DFT results

compound	case	theory	remark	energy of the reaction's starting structure, taking the isolated uncharged passivated site plus H$_{2}$O in vacuum as zero [eV]
Ge_2O≡Ge dangling bond near the Ge(001)/HfO$_{2}$ interface	0.4 Å into the Ge from interface 2, the lower (001) face of Ge against HfO2, total charge 0, reaction: Ge-H + H2O → Ge-OH + H2	RPBE	one path at one site in one model; an end point may not be fully relaxed; may include a change elsewhere in the stack; the path dips below its start; not checked against measurements	0.97
SiO2 on Si0.75Ge0.25(110) strained to Si	Si dangling bond (backed by three Si, a centre of the Pb family) near the interface, 0.7 Å into the Si0.75Ge0.25 from interface 2, total charge 0, reaction: Si-H + H2O → Si-OH + H2	HSE	one path at one site in one model; the bonds that change differ from those named; the reactants have a lower arrangement; not checked against measurements	0.70